a-Si$_3$N$_4$ surface at coverages of 4.3 nm⁻² for NH$_2$ and 4.3 nm⁻² for NH, etch step (*N)2(*NH)Si(NH2) + HF(g) → (*N)(*NH)SiF(NH2) + *NH (HF breaking the Si-N back bond (to *N)), scission of the 1.85 Å bond at the Si with starting Si-N bonds of 1.71, 1.71, 1.81 and 1.85 Å, in-plane cell area 1.16 nm²
functional: r2SCAN+rVV10
remark: this method missed its lab check on barriers; a higher saddle may lie on the way; its edge-sharing tetrahedra may be unusually reactive; one patch of a glass that a learned potential made; one site of one small amorphous model; the surface is metastable, as it has a lower form
activation barrier relative to the adsorbed reactants: 1.26 eV
barrier height relative to the separated reactants: 0.32 eV
backward barrier: 2.60 eV
overall activation energy (maximum energy increase from any state to any subsequent state): 1.26 eV

α-cristobalite SiO2(101) with 4.9 single silanols per nm², reaction O-Co(MeCp)* + H2O → O-Co(OH)* + MeCpH (co-reactant's ligand exchange; following O-H* + Co(MeCp)2 → O-Co(MeCp)* + MeCpH; the grafted Co is bonded to one O and one OH of the surface), 1.63 nm² cell
functional: RPBE//r2SCAN+rVV10
remark: r2SCAN+rVV10 missed its lab check on barriers; a higher saddle may lie on the way; a spin crossing wasn't calculated; the reference surface relaxed to a lower form
activation barrier relative to the adsorbed state: 1.37 eV
transition state energy with respect to the isolated reactants: 0.69 eV
barrier for the back reaction of the adsorbed products: 0.68 eV
overall barrier height, largest energy difference between any state and a later, higher one, counting desorption: 1.37 eV

2×2 adatom structure of clean Ge(111), reaction GeH3SiH3(g) → GeH2SiH3* + H* (dissociative adsorption; GeH2SiH3 goes to the Ge rest atom and H to the Ge adatom) at an adatom and the nearest rest atom (bare Ge and bare Ge), lateral cell area of 1.66 nm²
functional: rev-vdW-DF2//r2SCAN+rVV10
remark: r2SCAN+rVV10 missed its lab check on barriers; a lower path may exist
activation barrier relative to the adsorbed state: 0.76 eV
transition state energy with respect to the isolated reactants: 0.40 eV
reverse activation barrier E$_a$(rev): 1.30 eV
overall activation energy, largest rise from any state to a later one: 0.76 eV

4H-polytype SiC(0001) carrying one H on every surface Si atom, reaction Si-H* + AlMe3 → Si-AlMe2* + CH4 (ligand exchange on a hydrogen-ended surface), lateral cell size 0.98 nm²
functional: r2SCAN+rVV10
remark: not checked against measurements; on the hexagonally stacked one of this polytype's two terraces
energy barrier relative to the adsorbed reactants: 1.56 eV
E$_{TS}$ relative to the separated reactants: 1.17 eV
transition-state energy relative to the adsorbed products: 1.60 eV
largest energy rise from any state to any later state along the reaction coordinate, including product desorption: 1.56 eV

H-covered Si(001)-2×1, reaction SiCl4(g) + H* → SiCl3* + HCl(g) (exchange with a surface group; the two bonds swap partners) at a surface Si atom, 2.36 nm² cell
functional: ωB97M-V//r2SCAN+rVV10
remark: not checked against measurements
activation barrier relative to the adsorbed state: 2.20 eV
transition state energy with respect to the isolated reactants: 1.81 eV
barrier for the back reaction of the adsorbed products: 1.57 eV
overall barrier height, largest energy difference between any state and a later, higher one, counting desorption: 2.20 eV

m-HfO$_2$($\bar{1}$11), clean surface, ligand transfer O* + COCl2 → O-COCl* + Cl*, which hands Cl to a top Hf atom (originally bonded to 6 O), A = 1.31 nm² per surface cell
functional: RPBE//r2SCAN+rVV10
remark: not checked against measurements; a lower path may exist; the saddle may be that of another motion
activation barrier relative to the adsorbed state: 0.22 eV
TS energy relative to separated reactants: 0.41 eV
barrier height for the reverse reaction: 1.79 eV
overall energy barrier (largest energy rise from any state to any later state): 0.41 eV

bare rutile SnO2(110), ligand transfer O* + COF2 → O-COF* + F*, which hands F to a top Sn atom (originally bonded to 5 O), 1.29 nm² cell
functional: rev-vdW-DF2//r2SCAN+rVV10
remark: not checked against measurements; a barrierless path may exist; a higher saddle may lie on the way; sensitive to the slab's thickness; the saddle covers only a later part of the step
activation barrier relative to the adsorbed state: 0.69 eV
TS energy relative to separated reactants: -0.62 eV

Cu(111) clean surface, reaction OH* → O* + H* (ligand's decomposition on a metal; following H2O → OH* + H), lateral cell area of 0.88 nm²
functional: RPBE//r2SCAN+rVV10
remark: not checked against measurements
forward reaction barrier, E$_a$,fwd: 1.64 eV
reverse activation barrier E$_a$(rev): 0.94 eV